Calculated properties

r2SCAN+rVV10 predicts that the reaction O-Fe(iPr-amd)* + H2O + H2O → O-Fe(OH)* + HiPr-amd + H2O (co-reactant's ligand exchange; following O-H* + Fe(iPr-amd)2 → O-Fe(iPr-amd)* + HiPr-amd; the grafted Fe is bonded to one O and one OH of the surface; iPr-amd = N,N'-diisopropylacetamidinato) on SiO₂(101) surface (α-cristobalite) bearing 4.9 OH/nm² as single silanols (periodic surface cell, 1.63 nm²) (remark: this method missed its lab check on barriers) has an activation barrier from the adsorbed state of 0.28 eV, a transition-state energy relative to the separated reactants of -1.15 eV, a backward barrier from the adsorbed products of 0.33 eV and an overall energy barrier including desorption (largest rise from any state to a later one) of 2.14 eV.
B3LYP-D4/C-PCM gives the first intermediate in the cleavage of the Sn–O bond of the SnO cluster model Sn(OH)-OSnOH by HF₂⁻ in water (3 further explicit waters, etchant at 1 mol/L, a path on which the metal first binds the new group; at this point: with the bond whole and a new group other than water on the metal) a d(Sn–O) for the bond to the leaving group of 2.165 Å, a new Sn–F bond length of 2.106 Å and a new bond–leaving group bond angle of 88 deg.
r2SCAN with semicore states gives an In atom (bonded to 6 O at 2.08 to 2.44 Å) in amorphous 1:4:1 indium-gallium-zinc oxide (quenched sample no. 7, free of defects) (remark: such values missed their lab check, which had only other elements; a learned potential made the glass; the sign means little, as η is near 1) a ¹¹⁵In quadrupolar coupling constant C_Q of -291 MHz.
r2SCAN predicts that an In atom (neighbours O at 2.09, 2.13, 2.16 and 2.19 Å; H at 1.84 Å; nearest metal In at 3.19 Å; 1.84 Å from the defect) at an O vacancy with one H 2.5 Å away (charge -1; as H on metal; the missing O was bonded to 3 In; the metals nearest to the vacant site are In at 1.7 Å, In at 2.0 Å, In at 2.5 Å, In at 3.3 Å and In at 4.0 Å) in a-In₂O₃ (remark: such values missed their lab check, which had only other elements; a learned potential made the glass; it may ionize in a larger cell; metals trap two of the electrons, and in HSE06 such forms are almost never as stable as charge +1) has a ¹¹⁵In quadrupolar coupling constant C_Q of -139 MHz and a quadrupolar asymmetry of 0.85.
r2SCAN+rVV10 on r2SCAN geometries predicts that W dissolved interstitially in a-SiCN:H with 39% H (charge state +1, E_F at midgap, averaged over the lowest-energy site of each cell) (remark: not checked against measurements; the glass is a bond-switching model) has a solution energy relative to bulk W of 4.49 eV and a solution energy relative to a free W atom of -3.87 eV.
r2SCAN on r2SCAN+rVV10 geometries predicts that an F atom (bonded to Cl, and to Hf of the surface; F-Cl 1.93 Å, F-surface Hf 2.20 Å) of intact adsorbed ClF3 on bare monoclinic-phase HfO₂ (1̄11) substrate (coverage = 0.76/nm2) (remark: at best metastable, as a reacted form is lower) has a Q_Bader of F (ground state) of -0.56 e.
PBEsol on HSE06 geometries gives the (V(Al) + Ga(Al)) complex in sapphire (Al₂O₃) (charge -1, spin 1, about C1 symmetry, nucleus: Al with 6 O at 1.83 to 1.96 Å, 1.87 Å from the atom with the most spin) (remark: the isotropic part lacks core polarization) an a_iso(²⁷Al) of -9.36 MHz and a ²⁷Al dipolar hyperfine coupling b (A_∥ = a_iso + 2b) of 0.44 MHz.
r2SCAN + T-matrix and Boltzmann transport predicts that the Cr(Ga) defect in α-Ga₂O₃ (space group R3̄c) (defect conc. 1E20/cm³, zero charge, 3 unpaired e⁻, directional avg.) (remark: this method missed its lab check; leaves out scattering by the defect's spin or reorientation) has a phonon thermal conductivity at 300 K with mean free paths limited to 20 nm by boundary scattering of 5.85 W/m·K, a phonon thermal conductivity at 300 K with mean free paths limited to 100 nm by boundary scattering of 9.10 W/m·K and a phonon thermal conductivity at 300 K with mean free paths limited to 1000 nm by boundary scattering of 13.5 W/m·K.
PBEsol on HSE06 geometries predicts that Bi on Si's site next to a vacancy of Si in diamond cubic Si (space group Fd-3m) (charge 0, spin 1/2, about Cs symmetry, nucleus: Si with 3 Si at 2.34 to 2.35 Å and 1 Bi at 2.71 Å, 4.57 Å from the atom with the most spin) (remark: the ground state is unsure; may be spin-contaminated) has an integrated spin magnetization in the atom's Voronoi volume of -0.022 electrons.
G₀W₀@r2SCAN + r2SCAN relaxation energies predicts that interstitial Ta in cubic Sc2O3 (space group Ia-3) (remark: a lower state may be missing; spin-orbit coupling matters here, and is left out; less sure for a partly filled d or f shell; the host's gap may be too narrow; not converged with the cell's size; not checked against measurements) has a (+1/0) donor level above the valence band of 4.37 eV and an acceptor ionization energy (0/-1) of 5.23 eV.
ωB97X-D3(BJ) gives the gas-phase oxidative addition CoCl2 + H2O → CoH(OH)Cl2 an entropy change from separated reactants to the transition state on the doublet potential energy surface at 298 K and 1 bar of -129.4 J/(mol K) and a ΔZPVE from the separated reactants to the doublet TS of -2.9 kJ mol⁻¹.
PBEsol ΔSCF on r2SCAN geometries gives the (Hᵢ + S(N)) complex in cubic BN (charge 0, atom: B with 1 H at 1.14 Å, 3 N at 1.57 Å and 1 S at 2.00 Å, 1.1 Å from the defect) (remark: such values missed their lab check, which had only other elements) a B 1s BE shift vs. pristine crystal of -1.21 eV.